First-principles data

[r2SCAN+rVV10//rev-vdW-DF2] the reaction cyclo[C(CH2CH3)CH2CH2CHCH]* → EtCpH* + H* on Ru(0001), EtCpH: 1-ethylcyclopentadiene (remark: the same calculation in rev-vdW-DF2 missed its lab check): activation energy from the adsorbed reactant = 0.43 eV